{"compound": "the reaction SiHCl3* → SiHCl2* + Cl* on Si-terminated TaSi2(10-12) precovered with 15.7 F per nm²", "system": "1.53 nm² cell", "method": "harmonic transition-state theory on RPBE//rev-vdW-DF2", "remark": "the surface itself rearranges; the layer rearranges into a lower form than its reference; the layer has a lower arrangement that the search missed; counts from the reactant's rearranged layer; the top may be too high, as its layer is in a higher form than the reactant's; the search may have missed a lower arrangement of the layer; may include a further rebuilding of the surface; further bonds break past the saddle; the reactant is unbound in this method, so this means little", "log10 of the rate constant of the forward reaction in s⁻¹ at 200 °C": -24.6, "log10 of the rate constant of the forward reaction in s⁻¹ at 300 °C": -18.2, "log10 of the rate constant of the forward reaction in s⁻¹ at 400 °C": -13.7}
{"compound": "MoP", "space_group": "P6̄m2, hexagonal", "system": "Pt diffusion by exchange with a vacancy, on the P sublattice, in a pair with one P vacancy", "method": "r2SCAN", "remark": "this method missed its lab check", "extrinsic diffusion activation energy (fixed vacancy concentration) [eV]": 1.55}
{"compound": "SiMe4 adsorbed on a free monolayer of WS2", "system": "coverage 0.72 × 10¹⁴ cm⁻², molecular state", "method": "r2SCAN+rVV10", "shortest non-bonded adsorbate H to surface S distance [angstrom]": 3.01}
{"compound": "AlN(101̄0) surface with each top-layer Al capped by one NH₂ and each top-layer N by one H", "system": "band of the antisymmetric Al-N stretch of NH bonded to three Al (9 modes per cell), cell covering 0.9 square nanometres", "method": "r2SCAN+rVV10", "d_avg of the bonds involved in the stretching mode [angstrom]": 1.890, "Cartesian IFC between the bonded atoms in the bond direction [eV/Å²]": 9.4}